When Sr2Ni2As2N (space group C2/m) is calculated with r²SCAN-L (remark: doubtful: it includes the strain energy of another functional's geometry), the heat of formation is -0.74 eV per atom.

We ran r²SCAN on Sn2ZrO4 (space group P42/mbc) and found that its heat of formation is -2.32 eV per atom.

We ran SevenNet-0 (machine-learned potential) on Ta2 Ti5 (space group C2/m, No. 12) and found that its heat of formation is -0.01 eV per atom.

We ran LDA on TiV3W8 (space group P-4m2) (remark: doubtful: it includes the strain energy of another functional's geometry) and found that its heat of formation is 0.38 eV per atom.

We ran HSE on Ge6 Ni6 U1 (space group P6/mmm, No. 191) (remark: doubtful) and found that its heat of formation is -0.38 eV per atom.

We ran AM05 on In2 S1 Sn1 (space group Pmn21, No. 31) (remark: doubtful: it includes the strain energy of another functional's geometry) and found that its heat of formation is -0.16 eV per atom.

When Al3 Bi1 Te2 (space group I4/mmm, No. 139) is calculated with AM05, the heat of formation is -0.06 eV per atom.

When Ca1 F6 Tc1 (space group Fm-3m, No. 225) is calculated with GAM, the heat of formation is -2.68 eV per atom.

When As3 Pb2 Sb3 Sn1 Zn3 (space group Cm, No. 8) is calculated with GGA-PBEsol, the heat of formation is 0.04 eV per atom.

When Ge1 In1 Rh2 Y1 (space group P4/nmm, No. 129) is calculated with SCAN (remark: doubtful: it includes the strain energy of another functional's geometry), the heat of formation is -0.91 eV per atom.

When Bi4 S7 Sn1 (space group P-3m1, No. 164) is calculated with SCAN+rVV10, the heat of formation is -0.36 eV per atom.

When Al2 As5 B4 P1 (space group Cm, No. 8) is calculated with HSE (remark: doubtful: it includes the strain energy of another functional's geometry), the heat of formation is -0.13 eV per atom.

When Al6 Cu4 Ir1 Ni1 (space group P4mm, No. 99) is calculated with HSE (remark: doubtful: it includes the strain energy of another functional's geometry), the heat of formation is -0.44 eV per atom.

We ran PET-OMat-S (machine-learned potential) on Al1 Fe3 Ti2 (space group P4/mmm, No. 123) and found that its heat of formation is -0.42 eV per atom.

We ran WC on Bi1 In1 Mg1 Sn1 (space group P4mm, No. 99) (remark: doubtful: it includes the strain energy of another functional's geometry) and found that its heat of formation is -0.07 eV per atom.

We ran MACE-MPA-0 (machine-learned potential) on C18H8N4S2 (space group C2/m, No. 12) (remark: doubtful: it includes the strain energy of another functional's geometry) and found that its heat of formation is 0.01 eV per atom.

We ran LDA on Hf1 S1 Se5 Zr2 (space group P3m1, No. 156) (remark: doubtful: it includes the strain energy of another functional's geometry) and found that its heat of formation is -1.38 eV per atom.

We ran GGA-PBEsol on Cu3 Mo4 (space group Fmmm, No. 69) and found that its heat of formation is 0.22 eV per atom.

When AuSnSb (space group F-43m) is calculated with r²SCAN, the heat of formation is 0.03 eV per atom.

When Mg1 S4 Te2 Zn5 (space group R3, No. 146) is calculated with SCAN (remark: doubtful: it includes the strain energy of another functional's geometry), the heat of formation is -0.89 eV per atom.

We ran SevenNet-l3i5 (machine-learned potential) on Fe4 N3 (space group I4/mmm, No. 139) and found that its heat of formation is 0.06 eV per atom.

When C21H12OSe2 (space group P2/c) is calculated with BEEF-vdW, the heat of formation is -0.02 eV per atom.

When Co2 Fe4 Mn1 Pt1 (space group I4/mmm, No. 139) is calculated with GGA-PBEsol, the heat of formation is 0.05 eV per atom.

We ran PET-OMAD-S (machine-learned potential) on Ge1 Li1 Rh1 Zr1 (space group F-43m, No. 216) and found that its heat of formation is -0.76 eV per atom.